Calculated properties

Calculations on amorphous As31Ge26Ga12Se31 with r2SCAN+rVV10 (remark: a learned potential made the glass) yield an isochoric specific heat capacity from harmonic phonons at 500 K of 0.326 J g⁻¹ K⁻¹ and an isochoric specific heat capacity from harmonic phonons at 600 K of 0.328 J g⁻¹ K⁻¹. With r2SCAN+rVV10, we obtain for amorphous Ti₀.₅₅Hf₀.₂₇Al₀.₁₈O₁.₉₁ (remark: a learned potential made the glass) an isochoric specific heat capacity from harmonic phonons at 100 K of 0.170 J g⁻¹ K⁻¹, an isochoric specific heat capacity from harmonic phonons at 150 K of 0.274 J g⁻¹ K⁻¹, an isochoric specific heat capacity from harmonic phonons at 200 K of 0.359 J g⁻¹ K⁻¹, an isochoric specific heat capacity from harmonic phonons at 250 K of 0.425 J g⁻¹ K⁻¹, an isochoric specific heat capacity from harmonic phonons at 300 K of 0.474 J g⁻¹ K⁻¹ and an isochoric specific heat capacity from harmonic phonons at 400 K of 0.538 J g⁻¹ K⁻¹. Calculations on amorphous Al₀.₄₇Hf₀.₃₅Si₀.₁₈O₁.₇₇ with r2SCAN+rVV10 (remark: a learned potential made the glass) yield an isochoric specific heat capacity from harmonic phonons at 100 K of 0.153 J g⁻¹ K⁻¹, an isochoric specific heat capacity from harmonic phonons at 150 K of 0.243 J g⁻¹ K⁻¹, an isochoric specific heat capacity from harmonic phonons at 200 K of 0.320 J g⁻¹ K⁻¹, an isochoric specific heat capacity from harmonic phonons at 250 K of 0.381 J g⁻¹ K⁻¹, an isochoric specific heat capacity from harmonic phonons at 300 K of 0.429 J g⁻¹ K⁻¹ and an isochoric specific heat capacity from harmonic phonons at 400 K of 0.496 J g⁻¹ K⁻¹. Calculations on amorphous silicon boron oxynitride (B/(Si+B) = 0.2, N/(N+O) = 0.3) with r2SCAN+rVV10 (remark: a learned potential made the glass) yield an isochoric specific heat capacity from harmonic phonons at 100 K of 0.230 J g⁻¹ K⁻¹, an isochoric specific heat capacity from harmonic phonons at 150 K of 0.383 J g⁻¹ K⁻¹, an isochoric specific heat capacity from harmonic phonons at 200 K of 0.518 J g⁻¹ K⁻¹, an isochoric specific heat capacity from harmonic phonons at 250 K of 0.636 J g⁻¹ K⁻¹, an isochoric specific heat capacity from harmonic phonons at 300 K of 0.738 J g⁻¹ K⁻¹ and an isochoric specific heat capacity from harmonic phonons at 400 K of 0.895 J g⁻¹ K⁻¹. With r2SCAN+rVV10, we obtain for amorphous Nb₀.₅₁Ti₀.₄₉O₂.₂₅ (remark: a learned potential made the glass) an isochoric specific heat capacity from harmonic phonons at 100 K of 0.215 J g⁻¹ K⁻¹, an isochoric specific heat capacity from harmonic phonons at 150 K of 0.337 J g⁻¹ K⁻¹, an isochoric specific heat capacity from harmonic phonons at 200 K of 0.432 J g⁻¹ K⁻¹, an isochoric specific heat capacity from harmonic phonons at 250 K of 0.504 J g⁻¹ K⁻¹, an isochoric specific heat capacity from harmonic phonons at 300 K of 0.557 J g⁻¹ K⁻¹ and an isochoric specific heat capacity from harmonic phonons at 400 K of 0.627 J g⁻¹ K⁻¹. With r2SCAN+rVV10, we obtain for amorphous Sn₀.₆₃In₀.₂₉Ga₀.₀₈Ox (remark: a learned potential made the glass) an isochoric specific heat capacity from harmonic phonons at 100 K of 0.158 J g⁻¹ K⁻¹, an isochoric specific heat capacity from harmonic phonons at 150 K of 0.235 J g⁻¹ K⁻¹, an isochoric specific heat capacity from harmonic phonons at 200 K of 0.296 J g⁻¹ K⁻¹, an isochoric specific heat capacity from harmonic phonons at 250 K of 0.341 J g⁻¹ K⁻¹, an isochoric specific heat capacity from harmonic phonons at 300 K of 0.374 J g⁻¹ K⁻¹ and an isochoric specific heat capacity from harmonic phonons at 400 K of 0.416 J g⁻¹ K⁻¹. With r2SCAN+rVV10, we obtain for amorphous Al64Sr22Hf7Si7 oxide (remark: a learned potential made the glass) an isochoric specific heat capacity from harmonic phonons at 100 K of 0.215 J g⁻¹ K⁻¹, an isochoric specific heat capacity from harmonic phonons at 150 K of 0.330 J g⁻¹ K⁻¹, an isochoric specific heat capacity from harmonic phonons at 200 K of 0.426 J g⁻¹ K⁻¹, an isochoric specific heat capacity from harmonic phonons at 250 K of 0.504 J g⁻¹ K⁻¹, an isochoric specific heat capacity from harmonic phonons at 300 K of 0.565 J g⁻¹ K⁻¹ and an isochoric specific heat capacity from harmonic phonons at 400 K of 0.649 J g⁻¹ K⁻¹. Calculations on amorphous Ge₀.₄₂Se₀.₃₁As₀.₂₇ with r2SCAN+rVV10 (remark: a learned potential made the glass) yield an isochoric specific heat capacity from harmonic phonons at 100 K of 0.222 J g⁻¹ K⁻¹, an isochoric specific heat capacity from harmonic phonons at 150 K of 0.271 J g⁻¹ K⁻¹, an isochoric specific heat capacity from harmonic phonons at 200 K of 0.294 J g⁻¹ K⁻¹, an isochoric specific heat capacity from harmonic phonons at 250 K of 0.307 J g⁻¹ K⁻¹, an isochoric specific heat capacity from harmonic phonons at 300 K of 0.314 J g⁻¹ K⁻¹ and an isochoric specific heat capacity from harmonic phonons at 400 K of 0.321 J g⁻¹ K⁻¹. With r2SCAN+rVV10, we obtain for amorphous Hf64Sr22Sc14 oxynitride with 18% N (remark: a learned potential made the glass) an isochoric specific heat capacity from harmonic phonons at 500 K of 0.352 J g⁻¹ K⁻¹ and an isochoric specific heat capacity from harmonic phonons at 600 K of 0.363 J g⁻¹ K⁻¹. With r2SCAN+rVV10, we obtain for amorphous Sb25Ge19Se56 (remark: a learned potential made the glass) an isochoric specific heat capacity from harmonic phonons at 500 K of 0.277 J g⁻¹ K⁻¹ and an isochoric specific heat capacity from harmonic phonons at 600 K of 0.279 J g⁻¹ K⁻¹. With r2SCAN+rVV10, we obtain for amorphous lanthanum oxynitride (N/(N+O) = 0.21) (remark: a learned potential made the glass) an isochoric specific heat capacity from harmonic phonons at 100 K of 0.176 J g⁻¹ K⁻¹, an isochoric specific heat capacity from harmonic phonons at 150 K of 0.239 J g⁻¹ K⁻¹, an isochoric specific heat capacity from harmonic phonons at 200 K of 0.278 J g⁻¹ K⁻¹, an isochoric specific heat capacity from harmonic phonons at 250 K of 0.304 J g⁻¹ K⁻¹, an isochoric specific heat capacity from harmonic phonons at 300 K of 0.320 J g⁻¹ K⁻¹ and an isochoric specific heat capacity from harmonic phonons at 400 K of 0.339 J g⁻¹ K⁻¹. Calculations on amorphous Se₀.₆Ge₀.₃₅As₀.₀₅ with r2SCAN+rVV10 (remark: a learned potential made the glass) yield an isochoric specific heat capacity from harmonic phonons at 100 K of 0.219 J g⁻¹ K⁻¹, an isochoric specific heat capacity from harmonic phonons at 150 K of 0.265 J g⁻¹ K⁻¹, an isochoric specific heat capacity from harmonic phonons at 200 K of 0.288 J g⁻¹ K⁻¹, an isochoric specific heat capacity from harmonic phonons at 250 K of 0.300 J g⁻¹ K⁻¹, an isochoric specific heat capacity from harmonic phonons at 300 K of 0.308 J g⁻¹ K⁻¹ and an isochoric specific heat capacity from harmonic phonons at 400 K of 0.315 J g⁻¹ K⁻¹.